Formula  Symmetry  Functional  Result
Mg2 O5 Y2  P-3m1, trigonal  r2SCAN  enthalpy of formation -3.40 eV/atom
CoNiB  Ima2  r2SCAN  largest local moment 1.39 μ_B; magnetization 0.00 T; abs(P(E_F)) 0.00 %; energy by which FM order is favored over the best competing order -15 meV per magnetic atom
diiron arsenide  Amm2, orthorhombic  r2SCAN  enthalpy of formation 0.03 eV/atom
Fe8 O24 V7  R3, rhombohedral  r²SCAN+U  compression modulus 196 GPa